Formula; Space group; Method; Result
K6Nb5V5O28 (potassium niobium vanadium oxide); Cm; r2SCAN; "elastic shear modulus 24 GPa; modulus of elasticity in tension 61 GPa"
Co3NiBe4; Im-3m; r2SCAN; "ρ_calc 6.62 g cm⁻³; E_compound − E_competing phases 7 meV atom⁻¹; cohesive energy of the solid 4.51 eV per atom; total density of states (TDOS) at E_F 0.62 per eV per atom"